First-principles data

Calculations on Ni3Li5N3 (P-62m) with r2SCAN yield an interband contribution to ε2 at 3 eV of 3.6 and an interband contribution to ε2 at 5 eV of 4.0.
Calculations on MnEuH5 (Pnma) with r2SCAN yield a principal component of the electric field gradient at the europium site of 4.82 ×10²¹ V/m², an asymmetry parameter of the electric field gradient at Eu of 0.29, a magnitude of the Eu quadrupole coupling constant of 105 MHz, a highest Eu NQR frequency of 31.1 MHz, a principal component of the electric field gradient at the manganese site of 5.59 ×10²¹ V/m² and an asymmetry parameter of the electric field gradient at Mn of 0.16.
Calculations on AlPd8Sb2 (Immm) with r2SCAN yield a first-neighbor distance r(Pd–Al) of 2.58 Å and a first-neighbor distance r(Pd–Sb) of 2.64 Å.
With r2SCAN+rVV10, we obtain for YPSe4 (P21/c) a number of electrons in occupied 4d states per Y atom of 1.7, a number of electrons in occupied 3p states per P atom of 2.9, a number of electrons in occupied 4p states per Se atom of 4.4 and a Se 4p-band center vs. VBM (occupied states) of -2.22 eV.